{"compound": "AlIn3NAs3", "space_group": "No. 156", "system": "(0001) in-plane biaxial strain of +2.4%", "method": "PET-OMat-S (machine-learned potential)", "volume per atom [Å³ per atom]": 25.3}
{"compound": "stannite copper cadmium tin sulfide", "method": "r2SCAN meta-GGA", "volume per atom [Å³ per atom]": 21.2}